DFT results

Formula, Symmetry, System, Method, Remark, Result
Cu2Co3, Immm, uniaxially strained by +0.8% along [100], MACE-MPA-0 (machine-learned potential), -, strain energy E_s 0.448 meV per atom; uniaxial stress σ (positive in tension) 1.552 GPa
GeSi2O6, C222, "+1% uniaxial deformation along [100], cell otherwise fixed", MACE-MPA-0 (machine-learned potential), -, strain energy E_s 0.887 meV per atom; uniaxial stress σ (positive in tension) 1.911 GPa
MgBe3O4, I-42m, under biaxial strain of -1% in the (100) plane, MACE-MPA-0 (machine-learned potential), -, strain energy E_s 1.283 meV per atom; average in-plane stress (tensile positive) -2.536 GPa
wurtzite ZnO, P63mc, "+3% biaxial strain in the (0001) plane, other dimensions held", DFT (PBEsol), -, strain energy E_s 17.85 meV per atom; average in-plane stress (tensile positive) 8.799 GPa
zinc germanium dinitride, R-3m, "+1.5% biaxial strain in (10-10), no Poisson relaxation", PET-OMAD-S (machine-learned potential), -, strain energy E_s 6.717 meV per atom; average in-plane stress (tensile positive) 7.259 GPa
Pt2CoSi6, I4/mmm, sheared by +4.5% between the [100] and [001] axes, SevenNet-l3i5 (machine-learned potential), -, strain energy E_s 3.106 meV per atom; σ_shear 1.499 GPa
In2Mg2O5, P6_3/mmc, "+2% biaxial strain in (11-20), no Poisson relaxation", DFT (PBE), -, strain energy E_s 8.060 meV per atom; average in-plane stress (tensile positive) 4.948 GPa
Al2GaPAs2, I-4m2, under biaxial strain of +2% in the (001) plane, PET-OMAD-S (machine-learned potential), -, strain energy E_s 5.464 meV per atom; average in-plane stress (tensile positive) 1.950 GPa
ordered Sb2Se1.5Te1.5, -, "free-standing 2D crystal, strained +3% along both in-plane axes", DFT (PBE), -, strain energy E_s 12.53 meV per atom; average in-plane stress (tensile positive) 2.126 N/m
NiNb2Ti5Si8, Pm, under biaxial strain of -1% in the (001) plane, PET-OMat-S (machine-learned potential), -, strain energy E_s 2.295 meV per atom; average in-plane stress (tensile positive) -1.857 GPa
VTiO4, Cmmm, "+1.5% biaxial strain in (100), no Poisson relaxation", DFT (PBE), doubtful, strain energy E_s 7.681 meV per atom
aluminium nitride, -, "+3.6% biaxial strain in (0001), no Poisson relaxation", PBE+D4, -, strain energy E_s 40.01 meV per atom; average in-plane stress (tensile positive) 16.14 GPa